Computed values

compound & case & method & remark & energy of the +1/0 transition level relative to the valence-band edge of Si$_{0.5}$Ge$_{0.5}$ [eV] & thermodynamic transition level (+1/0), energy below the conduction band edge of Si$_{0.5}$Ge$_{0.5}$ [eV] & (+1/0) charge transition level above the a-SiO$_2$ VBM [eV] & (+1/0) charge transition level below the CBM of amorphous SiO$_2$ [eV] \\
\hline
O vacancy near the interface of SiO$_2$ on Si$_{0.5}$Ge$_{0.5}$(001) at the in-plane lattice constant of Si & 2.7 Å from interface 1 in a-SiO$_2$, coordinated by 2 Si & HSE06 hybrid DFT & one site in one model; one charge is only metastable; this method missed its lab check & -3.14 & 3.88 & 1.01 & 6.46 \\